* Li2CdSiO4 [Pnma, No. 62]: r²SCAN bulk modulus B 89 GPa
* AgZn6Al2 [C2/m]: r²SCAN DOS at EF 0.21 per eV per atom
* CuV4O11 [Cm, No. 8]: r²SCAN 3d-projected electron count per Cu site in the occupied bands 9.1, Cu 3d-band center vs. VBM (occupied states) -2.13 eV, 3d-projected electron count per V site in the occupied bands 2.9, V 3d-band center vs. VBM (occupied states) -3.86 eV, 2p-projected electron count per O site in the occupied bands 4.7, O 2p-band center vs. VBM (occupied states) -3.01 eV
* La2Y3Pt2 [C2/m]: r²SCAN total spin magnetic moment with spin-orbit coupling 1.20 μB per formula unit